Calculated properties

We ran harmonic transition-state theory on RPBE//rev-vdW-DF2 on the dissociation step *CHNH → *CH + *NH on the (110) facet of Mo and found that its log10 of the forward rate constant in s⁻¹ (200 °C) is 6.3, its log10 of the forward rate constant in s⁻¹ (300 °C) is 7.5, its log10 of the forward rate constant in s⁻¹ (400 °C) is 8.3 and its log10 of the backward rate constant in s⁻¹ (300 °C, per site at unit coverages) is -3.2.
When the elementary step C2H5* + * → CH3CH* + H* on NbSi2(10-12) with Si termination is calculated with harmonic transition-state theory on r2SCAN+rVV10//rev-vdW-DF2 (remark: the same calculation in rev-vdW-DF2 missed its lab check on barriers), the log10 of the forward rate constant in s⁻¹ (200 °C) is 5.4, the log10 of the forward rate constant in s⁻¹ (300 °C) is 6.7, the log10 of the forward rate constant in s⁻¹ (400 °C) is 7.6 and the log10 of the backward rate constant in s⁻¹ (300 °C, per site at unit coverages) is 7.1.
When CH2CHC* → CHCHC* + H* on Ir(211) is calculated with harmonic transition-state theory on rev-vdW-DF2 (remark: this method missed its lab check on barriers), the log10 of the forward rate constant in s⁻¹ (200 °C) is 11.9, the log10 of the forward rate constant in s⁻¹ (300 °C) is 12.1, the log10 of the forward rate constant in s⁻¹ (400 °C) is 12.3 and the log10 of the backward rate constant in s⁻¹ (300 °C, per site at unit coverages) is 5.8.
We ran harmonic transition-state theory on rev-vdW-DF2 on the CH2C(O)CHCC(C)CC* + O* → CHC(O)CHCC(C)CC* + OH* step on the (10-11) surface of Ru (remark: this method missed its lab check on barriers) and found that its log10 of the forward rate constant in s⁻¹ (200 °C, per site at unit coverages) is 1.1, its log10 of the forward rate constant in s⁻¹ (300 °C, per site at unit coverages) is 3.2, its log10 of the forward rate constant in s⁻¹ (400 °C, per site at unit coverages) is 4.6 and its log10 of the backward rate constant in s⁻¹ (300 °C, per site at unit coverages) is 7.2.
We ran harmonic transition-state theory on RPBE//rev-vdW-DF2 on the dissociation of adsorbed CH2NCH into adsorbed CHNCH and H on the Al/Co-terminated CoAl(110) surface and found that its log10 of the forward rate constant in s⁻¹ (200 °C) is 7.0, its log10 of the forward rate constant in s⁻¹ (300 °C) is 8.2, its log10 of the forward rate constant in s⁻¹ (400 °C) is 9.2 and its log10 of the backward rate constant in s⁻¹ (300 °C, per site at unit coverages) is 9.0.
When the reaction Al(N(CH3)2)Cl2* → Al(N(CH3)2)Cl* + Cl* on Al-terminated RuAl(100) is calculated with harmonic transition-state theory on RPBE//rev-vdW-DF2, the log10 of the forward rate constant in s⁻¹ (200 °C) is 9.0, the log10 of the forward rate constant in s⁻¹ (300 °C) is 9.8, the log10 of the forward rate constant in s⁻¹ (400 °C) is 10.3, the log10 of the backward rate constant in s⁻¹ (300 °C, per site at unit coverages) is 11.3 and the log10 of the reaction probability per collision from the gas (300 °C) is 0.0.
We ran harmonic transition-state theory on r2SCAN+rVV10//rev-vdW-DF2 on the dissociation step *CHCHCO → *C2H2 + *CO on the (211) facet of Rh (remark: the same calculation in rev-vdW-DF2 missed its lab check on barriers; the slab's lower magnetic state isn't used) and found that its log10 of the forward rate constant in s⁻¹ (200 °C) is 9.2, its log10 of the forward rate constant in s⁻¹ (300 °C) is 9.9, its log10 of the forward rate constant in s⁻¹ (400 °C) is 10.5 and its log10 of the backward rate constant in s⁻¹ (300 °C, per site at unit coverages) is -1.0.
We ran harmonic transition-state theory on rev-vdW-DF2 on the reaction Ti(cyclo[CCHCHCHCHCH])* → Ti* + cyclo[CCHCHCHCHCH]* on Si-terminated C54-TiSi2(111) (remark: this method missed its lab check on barriers; only an estimate, as no saddle converged) and found that its log10 of the forward rate constant in s⁻¹ (200 °C) is 1.9, its log10 of the forward rate constant in s⁻¹ (300 °C) is 4.0, its log10 of the forward rate constant in s⁻¹ (400 °C) is 5.4 and its log10 of the backward rate constant in s⁻¹ (300 °C, per site at unit coverages) is 11.8.
We ran harmonic transition-state theory on r2SCAN+rVV10//rev-vdW-DF2 on Ta(CH2)(CH3)(ads) → Ta(CH3)(ads) + CH2(ads) on Al3Ta(110) with Al termination (remark: the same calculation in rev-vdW-DF2 missed its lab check on barriers; the saddle has no imaginary mode on a rigid slab) and found that its log10 of the forward rate constant in s⁻¹ (200 °C) is 0.8, its log10 of the forward rate constant in s⁻¹ (300 °C) is 2.9, its log10 of the forward rate constant in s⁻¹ (400 °C) is 4.4 and its log10 of the backward rate constant in s⁻¹ (300 °C, per site at unit coverages) is 11.6.
When the elementary step Mo(NH)(PF3)3* → Mo(PF3)3* + NH* on the Mo/N termination of β-Mo2N(001) is calculated with harmonic transition-state theory on RPBE//rev-vdW-DF2, the log10 of the forward rate constant in s⁻¹ (200 °C) is 9.3, the log10 of the forward rate constant in s⁻¹ (300 °C) is 10.1, the log10 of the forward rate constant in s⁻¹ (400 °C) is 10.6 and the log10 of the backward rate constant in s⁻¹ (300 °C, per site at unit coverages) is 8.1.
We ran harmonic transition-state theory on r2SCAN+rVV10//rev-vdW-DF2 on the dissociation of adsorbed HCN into adsorbed CH and N on the Al/Rh-terminated RhAl(110) surface (remark: the same calculation in rev-vdW-DF2 missed its lab check on barriers) and found that its log10 of the forward rate constant in s⁻¹ (200 °C) is -7.5, its log10 of the forward rate constant in s⁻¹ (300 °C) is -4.0, its log10 of the forward rate constant in s⁻¹ (400 °C) is -1.5, its log10 of the backward rate constant in s⁻¹ (300 °C, per site at unit coverages) is 2.3 and its log10 of the reaction probability per collision from the gas (300 °C) is -7.3.
When the elementary step Al(C2H5)3Cl* + * → Al(C2H5)3* + Cl* on Al3Ti(110) with Al termination is calculated with harmonic transition-state theory on rev-vdW-DF2 (remark: this method missed its lab check on barriers; only an estimate, as no saddle converged; a reactant or product has no intact minimum; further bonds break past the saddle), the log10 of the forward rate constant in s⁻¹ (200 °C) is 8.7, the log10 of the forward rate constant in s⁻¹ (300 °C) is 9.5 and the log10 of the forward rate constant in s⁻¹ (400 °C) is 10.1.
We ran harmonic transition-state theory on RPBE//rev-vdW-DF2 on the reaction COH* → OH* + C* on Si-terminated tetragonal WSi2(112) (remark: the surface itself rearranges) and found that its log10 of the forward rate constant in s⁻¹ (200 °C) is 1.4, its log10 of the forward rate constant in s⁻¹ (300 °C) is 3.4, its log10 of the forward rate constant in s⁻¹ (400 °C) is 4.8 and its log10 of the backward rate constant in s⁻¹ (300 °C, per site at unit coverages) is -6.9.
We ran harmonic transition-state theory on rev-vdW-DF2 on SiI* dissociation to I* and Si* on CoSi(100) with mixed Co/Si termination (remark: this method missed its lab check on barriers) and found that its log10 of the forward rate constant in s⁻¹ (200 °C) is 10.3, its log10 of the forward rate constant in s⁻¹ (300 °C) is 10.7, its log10 of the forward rate constant in s⁻¹ (400 °C) is 10.9 and its log10 of the backward rate constant in s⁻¹ (300 °C, per site at unit coverages) is 12.0.
We ran harmonic transition-state theory on rev-vdW-DF2 on the reaction Ni(CH2CHCH2)(Cp)* → Ni(CH2CHCH2)* + (Cp)* on Ni(111) (remark: this method missed its lab check on barriers; the saddle is mainly another motion than the bond's breaking) and found that its log10 of the forward rate constant in s⁻¹ (200 °C) is 8.1, its log10 of the forward rate constant in s⁻¹ (300 °C) is 8.8, its log10 of the forward rate constant in s⁻¹ (400 °C) is 9.3, its log10 of the backward rate constant in s⁻¹ (300 °C, per site at unit coverages) is -4.4 and its log10 of the reaction probability per collision from the gas (300 °C) is 0.0.
When the dissociation step *CH2C(O)N → *CH2 + *NCO on the (111) facet of Cu is calculated with harmonic transition-state theory on RPBE//rev-vdW-DF2, the log10 of the forward rate constant in s⁻¹ (200 °C) is 8.3, the log10 of the forward rate constant in s⁻¹ (300 °C) is 9.3, the log10 of the forward rate constant in s⁻¹ (400 °C) is 10.0 and the log10 of the backward rate constant in s⁻¹ (300 °C, per site at unit coverages) is 2.1.
When the reaction SiCl2CH3* → CH3* + SiCl2* on Si-terminated ZrSi2(021) (axes c < a < b) is calculated with harmonic transition-state theory on rev-vdW-DF2 (remark: this method missed its lab check on barriers), the log10 of the forward rate constant in s⁻¹ (200 °C) is -3.6, the log10 of the forward rate constant in s⁻¹ (300 °C) is -0.8, the log10 of the forward rate constant in s⁻¹ (400 °C) is 1.2 and the log10 of the backward rate constant in s⁻¹ (300 °C, per site at unit coverages) is -3.0.
When cyclo[CH2CH2CH2CH2CH2CH]* -> cyclo[CH2CH2CH2CH2CHCH]* + H* on Si-terminated Mo3Si(110) is calculated with harmonic transition-state theory on optB88-vdW//rev-vdW-DF2 (remark: the same calculation in rev-vdW-DF2 missed its lab check on barriers), the log10 of the forward rate constant in s⁻¹ (200 °C) is 1.3, the log10 of the forward rate constant in s⁻¹ (300 °C) is 3.4, the log10 of the forward rate constant in s⁻¹ (400 °C) is 4.9 and the log10 of the backward rate constant in s⁻¹ (300 °C, per site at unit coverages) is 9.8.
We ran harmonic transition-state theory on optB88-vdW//rev-vdW-DF2 on the reaction Ta(Cp)* → Ta(cyclo[CCHCHCHCH])* + H* on N-terminated ε-TaN(10-11) (remark: the same calculation in rev-vdW-DF2 missed its lab check on barriers) and found that its log10 of the forward rate constant in s⁻¹ (200 °C) is 6.4, its log10 of the forward rate constant in s⁻¹ (300 °C) is 7.5, its log10 of the forward rate constant in s⁻¹ (400 °C) is 8.3 and its log10 of the backward rate constant in s⁻¹ (300 °C, per site at unit coverages) is 4.1.
We ran harmonic transition-state theory on optB88-vdW//rev-vdW-DF2 on CH3CO* → CH3C* + O* on Co(0001) (remark: the same calculation in rev-vdW-DF2 missed its lab check on barriers) and found that its log10 of the forward rate constant in s⁻¹ (200 °C) is 6.1, its log10 of the forward rate constant in s⁻¹ (300 °C) is 7.3, its log10 of the forward rate constant in s⁻¹ (400 °C) is 8.1 and its log10 of the backward rate constant in s⁻¹ (300 °C, per site at unit coverages) is 0.3.
We ran harmonic transition-state theory on optB88-vdW//rev-vdW-DF2 on the dissociation of adsorbed Al(C2H5)Cl into adsorbed Al(C2H5) and Cl on the Al/Sc-terminated Al3Sc(111) surface (remark: the same calculation in rev-vdW-DF2 missed its lab check on barriers) and found that its log10 of the forward rate constant in s⁻¹ (200 °C) is 10.6, its log10 of the forward rate constant in s⁻¹ (300 °C) is 10.9, its log10 of the forward rate constant in s⁻¹ (400 °C) is 11.2 and its log10 of the backward rate constant in s⁻¹ (300 °C, per site at unit coverages) is 11.4.
When the dissociation step *Ti(NH2)Br2 → *TiBr2 + *NH2 on the (100) facet of TiN terminated by both N and Ti is calculated with harmonic transition-state theory on r2SCAN+rVV10//rev-vdW-DF2 (remark: the same calculation in rev-vdW-DF2 missed its lab check on barriers), the log10 of the forward rate constant in s⁻¹ (200 °C) is -0.6, the log10 of the forward rate constant in s⁻¹ (300 °C) is 1.7, the log10 of the forward rate constant in s⁻¹ (400 °C) is 3.3 and the log10 of the backward rate constant in s⁻¹ (300 °C, per site at unit coverages) is 10.7.
We ran harmonic transition-state theory on rev-vdW-DF2 on CHOH_ad → COH_ad + H_ad on the (010) facet of ScSi terminated by both Sc and Si (axis lengths c < a < b) (remark: this method missed its lab check on barriers) and found that its log10 of the forward rate constant in s⁻¹ (200 °C) is 4.6, its log10 of the forward rate constant in s⁻¹ (300 °C) is 6.1 and its log10 of the forward rate constant in s⁻¹ (400 °C) is 7.2.
We ran harmonic transition-state theory on r2SCAN+rVV10//rev-vdW-DF2 on splitting of chemisorbed AlCl4 into adsorbed AlCl3 and a chlorine adatom on Al-terminated θ-CuAl2(001) (remark: the same calculation in rev-vdW-DF2 missed its lab check on barriers) and found that its log10 of the forward rate constant in s⁻¹ (200 °C) is 11.5, its log10 of the forward rate constant in s⁻¹ (300 °C) is 11.8, its log10 of the forward rate constant in s⁻¹ (400 °C) is 11.9 and its log10 of the backward rate constant in s⁻¹ (300 °C, per site at unit coverages) is 11.9.